Computed values

Compound, Space group, Case, Theory, Remark, Result
monoclinic Bi3CuO6, #10, -, optB86b-vdW, doubtful, orientationally averaged effective hole mass (harmonic average) 2.418 mₑ
cubic Ir6TaHf, #225, -, HSE06, -, density of states within about 0.4 eV of the Fermi energy 0.325 states/eV per atom
hexagonal AlIn3O6, #187, "(11-20) surface plane, t_film = 6.8 Å", HSE06, -, electron affinity (EA) 4.30 eV
monoclinic In2Au3Pd2, #12, "(001) surface plane, t_film = 13.2 Å", vdW-DF-C09, doubtful: it includes the strain energy of another functional's geometry, surface energy per unit area 1.49 J m⁻²
rhombohedral Bi3Mn2, #167, "(0001) surface plane, t_film = 8.7 Å", r²SCAN, -, theoretical E_g 0.00 eV
Pt2Pd3Cu, P4/mmm, "(110) surface, 7.8 Å film", PBEsol, -, work function φ 5.31 eV
tetragonal In4PAsSb2, #115, "Ge dopant on a Sb site (Ge_Sb), 1/8 substitution", LDA, doubtful: it includes the strain energy of another functional's geometry, ΔE_sub 0.67 eV
orthorhombic iridium monoboride, #62, "(010) surface plane, t_film = 3.8 Å", PBEsol, -, work function φ 5.23 eV